Calculated properties

At the DFT (PBE) level, wurtzite zinc telluride shows a lowest zone-center optical phonon frequency (negative if imaginary) of 43.15 cm⁻¹.
At the DFT (PBE) level, Mg$_{2}$TiSnO$_{6}$ (R3) shows a lowest zone-center optical phonon frequency (negative if imaginary) of 170.4 cm⁻¹.
According to PET-MAD-S 1.6 (machine-learned potential), RbSrInP$_{2}$ (P$\bar{4}$m2) has a lowest zone-center optical phonon frequency (negative if imaginary) of 39.96 cm⁻¹.
At the PET-OMat-S (machine-learned potential) level, NaCaAsO4 (Pnma) shows a lowest zone-center optical phonon frequency (negative if imaginary) of 78.36 cm⁻¹.
At the DFT (PBE) level, titanium orthosilicate (Cmmm) ((010) biaxial strain, ε = -1.5%) shows a lowest zone-center optical phonon frequency (negative if imaginary) of 136.8 cm⁻¹.
At the DFT (PBEsol) level, diruthenium phosphide (Fm$\bar{3}$m) shows a lowest zone-center optical phonon frequency (negative if imaginary) of 211.5 cm⁻¹.
According to r2SCAN+rVV10, cubic perovskite strontium titanate (uniaxial [110] strain of +2%) has a lowest zone-center optical phonon frequency (negative if imaginary) of -132.1 cm⁻¹.
According to MACE-MPA-0 (machine-learned potential), Au$_{4}$CuAl$_{5}$ (P$\bar{6}$m2) (remark: doubtful: it relaxed to a cell whose proportions differ from the given one's by over 8%) has a lowest zone-center optical phonon frequency (negative if imaginary) of 29.99 cm⁻¹.
At the DFT (PBE) level, NaZnAs (P4/nmm) shows a lowest zone-center optical phonon frequency (negative if imaginary) of 57.15 cm⁻¹.
At the DFT (PBEsol) level, RbBiF₄ (R-3m) (in the unit cell of KBiF₄) shows a lowest zone-center optical phonon frequency (negative if imaginary) of 49.00 cm⁻¹.
According to PET-OMat-S (machine-learned potential), Pb2Si4CGe5 (P3m1) has a lowest zone-center optical phonon frequency (negative if imaginary) of 14.77 cm⁻¹.
According to MACE-MPA-0 (machine-learned potential), Cd$_{2}$STe (P3m1) ((0001) biaxial strain, ε = +4.5%) has a lowest zone-center optical phonon frequency (negative if imaginary) of 34.05 cm⁻¹.
At the DFT (LDA) level, MgZnSi$_{2}$O$_{6}$ (R3) shows a lowest zone-center optical phonon frequency (negative if imaginary) of 165.9 cm⁻¹, a ⟨ε$_{∞}$⟩ of 3.440, an isotropically averaged refractive index n(λ → ∞) of 1.855 and an extraordinary minus ordinary refractive index of 0.000.
According to PET-OMAD-S (machine-learned potential), NaLuAg8Sb4 (C2/m) has a lowest zone-center optical phonon frequency (negative if imaginary) of 25.80 cm⁻¹.
According to MACE-MPA-0 (machine-learned potential), WC-type CrC (P-6m2) (-3% biaxial strain in the (0001) plane, other dimensions held) has a lowest zone-center optical phonon frequency (negative if imaginary) of 461.7 cm⁻¹.
At the DFT (PBEsol) level, BaAl2ZrO6 (R32) shows a lowest zone-center optical phonon frequency (negative if imaginary) of -231.9 cm⁻¹, a ⟨ε$_{∞}$⟩ of 4.909, an isotropically averaged refractive index n(λ → ∞) of 2.216 and an extraordinary minus ordinary refractive index of 0.013.
According to DFT (PBEsol), cubic perovskite BaMoO$_{3}$ (Pm$\bar{3}$m) (external pressure of 4 GPa) has a lowest zone-center optical phonon frequency (negative if imaginary) of 144.9 cm⁻¹.
At the PET-MAD-S 1.6 (machine-learned potential) level, Al$_{2}$Pb (P$\bar{3}$m1) shows a lowest zone-center optical phonon frequency (negative if imaginary) of 18.73 cm⁻¹.
According to DFT (r2SCAN), hexagonal close-packed ruthenium ((0001) biaxial strain, ε = +1.5%) has a lowest zone-center optical phonon frequency (negative if imaginary) of 191.3 cm⁻¹.
At the DFT (PBE) level, orthorhombic perovskite barium titanate (uniaxial [100] strain of +4.5%, laterally clamped) shows a lowest zone-center optical phonon frequency (negative if imaginary) of -271.9 cm⁻¹, a ⟨ε$_{∞}$⟩ of 5.604 and an isotropically averaged refractive index n(λ → ∞) of 2.367. In experiments on unstrained BaTiO3 (P4mm), the electronic permittivity is 5.76 (approximate, square of visible refractive index 2.4). In experiments on unstrained BaTiO3 (orthorhombic, Amm2), the refractive index is 2.395 (at 589 nm, least principal value).
According to ADP (force field), hexagonal close-packed niobium (remark: doubtful: it relaxed to a cell whose proportions differ from the given one's by over 8%) has a lowest zone-center optical phonon frequency (negative if imaginary) of 16.50 cm⁻¹.
According to PET-OMat-S (machine-learned potential), NbCo4Ni3Si4 (Pm) has a lowest zone-center optical phonon frequency (negative if imaginary) of 66.35 cm⁻¹.
At the GFN1-xTB (tight binding) level, Al$_{2}$PAs (R3m) shows a lowest zone-center optical phonon frequency (negative if imaginary) of 66.54 cm⁻¹.
According to DFT (PBEsol), tetragonal hafnium oxide (uniaxial [100] strain of -0.8%) has a lowest zone-center optical phonon frequency (negative if imaginary) of 56.14 cm⁻¹, a ⟨ε$_{∞}$⟩ of 5.179 and an isotropically averaged refractive index n(λ → ∞) of 2.276. As measured, unstrained HfO2 (phase not stated) has an electronic permittivity of 4 (from refractive index squared) and a refractive index of 1.95 (infrared).
At the PET-OMat-S (machine-learned potential) level, TaCr5N6 (P-6m2) shows a lowest zone-center optical phonon frequency (negative if imaginary) of 73.20 cm⁻¹.
According to PET-MAD-S 1.6 (machine-learned potential), AuCu3-type YSn$_{3}$ (using the YPb$_{3}$ cell parameters) has a lowest zone-center optical phonon frequency (negative if imaginary) of 34.59 cm⁻¹.
At the DFT (r2SCAN) level, Au4OS (P-43m) shows a lowest zone-center optical phonon frequency (negative if imaginary) of 41.34 cm⁻¹.
At the PET-OMat-S (machine-learned potential) level, Fe5Co3Pd2 (P4/mmm) shows a lowest zone-center optical phonon frequency (negative if imaginary) of 64.60 cm⁻¹.
At the MACE-MPA-0 (machine-learned potential) level, Ge$_{2}$BiSb$_{3}$Se$_{8}$ (C222) shows a lowest zone-center optical phonon frequency (negative if imaginary) of -108.1 cm⁻¹.
According to PET-OMat-S (machine-learned potential), Cd$_{2}$SeTe (P3m1) ((0001) biaxial strain, ε = -1.6%) has a lowest zone-center optical phonon frequency (negative if imaginary) of 30.27 cm⁻¹.
At the PET-MAD-S 1.6 (machine-learned potential) level, Tl2SnGeCl6 (P4/mmm) shows a lowest zone-center optical phonon frequency (negative if imaginary) of -134.7 cm⁻¹.
According to DFT (PBE), wurtzite gallium nitride (P6$_{3}$mc) ((0001) biaxial strain, ε = +0.75%) has a lowest zone-center optical phonon frequency (negative if imaginary) of 136.9 cm⁻¹, a ⟨ε$_{∞}$⟩ of 6.086 and an isotropically averaged refractive index n(λ → ∞) of 2.467. In experiments on unstrained GaN (P63mc), the electronic permittivity is 5.3. In experiments on unstrained GaN (hexagonal, P63mc), the refractive index is 2.33 (at 1240 nm, at 1 eV).